{"formula": "PdZrAs2", "sg": "P4/nmm", "xc": "PET-OMAD-S (machine-learned potential)", "lowest optical-branch frequency at the BZ center (negative for an imaginary mode) [1/cm]": 62.96}
{"formula": "tetragonal Hg5 Se2 Te3", "sg": "I-4m2, no. 119", "xc": "PET-MAD-S 1.6 (machine-learned potential)", "lowest optical-branch frequency at the BZ center (negative for an imaginary mode) [1/cm]": 18.56}
{"formula": "tetragonal Au1 Cu1 Pt1 Ti1", "sg": "I-4m2, no. 119", "xc": "PET-MAD-S 1.6 (machine-learned potential)", "lowest optical-branch frequency at the BZ center (negative for an imaginary mode) [1/cm]": 91.38}
{"formula": "orthorhombic Ni5 Ta1", "sg": "Cmmm, no. 65", "xc": "EAM (force field)", "lowest optical-branch frequency at the BZ center (negative for an imaginary mode) [1/cm]": 138.6}
{"formula": "hexagonal Al6 Cu3 Sr2", "sg": "P-62m, no. 189", "xc": "DFT (PBEsol)", "lowest optical-branch frequency at the BZ center (negative for an imaginary mode) [1/cm]": 97.97}
{"formula": "trigonal Hg1 Po1", "sg": "P3_121, no. 152", "xc": "PET-MAD-S 1.6 (machine-learned potential)", "lowest optical-branch frequency at the BZ center (negative for an imaginary mode) [1/cm]": 24.48}
{"formula": "trigonal Ag3 Al3 Cu2", "sg": "P3m1, no. 156", "xc": "EAM (force field)", "lowest optical-branch frequency at the BZ center (negative for an imaginary mode) [1/cm]": 30.42}
{"formula": "tetragonal Au2 In1 Zr3", "sg": "P4/mmm, no. 123", "xc": "DFT (PBEsol)", "lowest optical-branch frequency at the BZ center (negative for an imaginary mode) [1/cm]": 61.53}